Calculated properties

compound & system & theory & remark & result \\
\hline
Si nitride Si-N scission by HF (Si(OH)F$_{2}$-NHSiH$_{3}$ cluster, aqueous phase) & plus 3 explicit H2O, etchant conc. 1 M, proceeding associatively & PBE0-D3(BJ)/SMD//B3LYP-D4 & this method missed its lab check; ωB97M-V's Si-N barriers are far below those from measured etch rates & Gibbs free energy barrier at 25 °C (largest rise from the reactants or any preceding minimum) 36.3 kJ mol⁻¹; log10 k (Eyring, per bond, k in s⁻¹, 25 °C, 1 M etchant) 6.4 \\
surface-fluorinated rutile TiO$_{2}$(110) (5.2 F_t and 5.2 F_br per nm²) & surface Ti atom (bonded to 4 O and 2 F; 1.9 Å below the surface's top heavy atom; one of 6 alike) & HSE06 ΔSCF on r2SCAN+rVV10 geometries & its lab check passed, but had no case like this; one of several forms of this termination; the surface is metastable, as it has a lower form; its calibration, in a metal, may not carry over; less sure, as electrons probably drifted into a level that the hole pulls down; functionals disagree widely; less sure for a transition metal in a compound & Ti 2p3/2 binding energy (referenced to the vacuum level, calibrated to one measured line) 466.21 eV \\